DFT results

Within GGA-PBEsol, a neutral Ga monovacancy (V(Ga)) (site 2 of 2) in Ga6InP7 in R3 (supercell size: 28 atoms) (remark: doubtful) is found to have a total magnetization of the cell of 0.351 μ_B and a maximum spin magnetic moment on a single atom of 0.053 μ_B.
A neutral Ga monovacancy (V(Ga)) in SnGaMgN3 in Cc (supercell size: 36 atoms) was studied in LDA, where its total magnetization of the cell equals 3 μ_B and its maximum spin magnetic moment on a single atom equals 0.859 μ_B.
Ag substituting for In in Ni3In in P63/mmc (1 in 6) was studied in r²SCAN (remark: doubtful), where its total magnetization of the cell equals 6.183 μ_B.
Within MS0, a neutral H monovacancy (V(H)) in PdFr2H6 in Fm-3m (supercell size: 36 atoms) is found to have a total magnetization of the cell of 0.998 μ_B.